Calculated properties

ordered AgZnIn$_{0.5}$Ga$_{0.5}$ (space group Pm, no. 6) / r2SCAN meta-GGA / V/N: 17.7 Å³ per atom
AuCuZn$_2$ (space group Pmmn, no. 59) / DFT (PBEsol) / D(E) averaged from about 0.2 eV below to about 0.2 eV above E$_F$: 0.280 states/eV per atom
MgCu$_2$In (space group P6$_3$/mmc, no. 194), (10$\bar{1}$0) face, 11.3 Å film / r2SCAN meta-GGA / calculated E$_{gap}$: 0.00 eV
TaCo$_4$Ga$_3$ (space group I4/mmm, no. 139) / DFT (PBEsol) / magnetic moment: 0.28 μB per atom
Mg$_2$CuGaS$_4$ (space group I$\bar{4}$2m, no. 121), substitutional Pt on the Cu site, 1 in 5 / HISS / calculated gap between the highest occupied and lowest unoccupied levels: 2.331 eV / net spin magnetisation per cell: 1 μB / maximum local spin moment: 0.614 μB
CrAlSe$_3$ (space group P2$_1$/m, no. 11), two-dimensional (2D) nanosheet, 2 layers / HISS / hole effective mass (harmonic mean over directions): 0.413 mₑ / maximum local spin moment: 3.181 μB
RhCuSe$_4$ (space group P2/m, no. 10), substitutional Mn on the Cu site, 1 in 4 / DFT (PBEsol) / D(E) averaged from about 0.4 eV below to about 0.4 eV above E$_F$: 0.344 states/eV per atom / spin polarisation of the electronic states near the Fermi level: -3.76 % / net spin magnetisation per cell: 2.811 μB / maximum local spin moment: 2.890 μB
Ga$_4$BAs$_4$Sb (space group R3m, no. 160), (11$\bar{2}$0) face, 3.9 Å film / BEEF-vdW / electron affinity (EA): 3.97 eV